DFT results

With BLYP, we obtain for RhCuAg₄ (Pmmm) (remark: doubtful: it includes the strain energy of another functional's geometry) a formation energy of 0.26 eV per atom.
With AM05, we obtain for TaMo₂VSi₄ (Pmm2) (remark: doubtful: it includes the strain energy of another functional's geometry) a formation energy of -0.35 eV per atom.
With HSE06, we obtain for Ba₄Tl₃InBiAs₃ (Cm) a computed electronic band gap of 1.10 eV.
Calculations on MgAl₂TiO₆ (R-3) with r2SCAN (remark: doubtful) yield a CBM effective mass of 3.95 m0.
With HSE06, we obtain for CoZn (Pm-3m) (remark: doubtful) an elastic stiffness coefficient c11 of -46.40 GPa, an elastic stiffness coefficient c12 of 150.9 GPa, an elastic stiffness coefficient c44 of -152.4 GPa and a largest on-site spin moment of 1.931 Bohr magnetons.
Calculations on HfScAu8Zn2 (P-1) with r2SCAN yield a longest Zn–neighbour distance in the first coordination sphere of 3.340 Å.
With vdW-DF2, we obtain for PdSnSe4 (C2/m) a formation energy of -0.25 eV per atom.
With PBEsol, we obtain for WNb2Si2 (P4/mbm) a formation energy of -0.56 eV per atom.
Calculations on L12 TaCo₃ (Pm-3m) with r2SCAN yield a formation energy of -0.08 eV per atom.
Calculations on In3Al3P5Bi (P3m1) with HSE06 (remark: doubtful: it includes the strain energy of another functional's geometry) yield a formation energy of -0.35 eV per atom.
Calculations on ordered Mg₀.₅Cd₀.₂₅Zn₀.₂₅Te (Pmm2) (applied [010]–[100] shear of +2.25%) with PBEsol yield an ε(0) of 9.7.
Calculations on BaPdSiGe2 (I4mm) (+3% biaxial strain in the (100) plane) with r2SCAN+SOC yield an average volume per atom of 21.7 Å³/atom.
Calculations on Sn4S5Se3 (P3m1) with r2SCAN+D3(BJ) yield an average volume per atom of 24.2 Å³/atom.
Calculations on BiScS₃ (P2₁/m) with MACE-MPA-0 (machine-learned potential) yield a bulk modulus of 34 GPa.
With optB88-vdW, we obtain for Mn₂CoSn (F-43m) (under biaxial strain of +2% in the (111) plane, other dimensions fixed) a N(E) within ~0.2 eV of E_F of 1.299 states/eV per atom and an average band velocity magnitude at E_F of 2.114 10⁵ m/s.
Calculations on Ta₃Au (Cmmm) with r2SCAN yield a N(E) within ~0.2 eV of E_F of 0.745 states/eV per atom, an average band velocity magnitude at E_F of 4.190 10⁵ m/s, an orientationally averaged unscreened plasma frequency of 5.471 eV and a bulk resistivity × MFP, directional mean of 9.404 10⁻¹⁶ Ω m².
Calculations on c-Zr3N4 (I-43d) with r2SCAN (remark: without LO-TO splitting) yield a highest-frequency Γ mode without LO–TO splitting of 676 cm-1.
With r2SCAN, we obtain for In2Al5As4P3 (R3m) a hole conductivity effective mass (directional harmonic mean) of 0.309 m0.
With PBEsol, we obtain for GaAl₂P₃ (I-4m2) (under an applied pressure of 1 GPa) a computed minimum direct band gap of 1.725 eV.
Calculations on Zr₃Cu₂AuAl₃ (P-62m) with LDA yield a formation energy of -0.52 eV per atom.
Calculations on K₂SrPb₂Se₄ (C2/m) with r2SCAN+rVV10 (remark: doubtful) yield a hole conductivity effective mass (directional harmonic mean) of 0.959 m0.
Calculations on NbAgNi₄ (F-43m) with r2SCAN yield a formation energy of -0.12 eV per atom.
Calculations on InSbTe₃ (R3m) with r2SCAN+D3(BJ) yield an average volume per atom of 32.1 Å³/atom.
Calculations on MgAgAs-type TiPtGe (+1.5% uniaxial deformation along [110], cell otherwise fixed) with HSE06 yield a computed electronic band gap of 1.54 eV.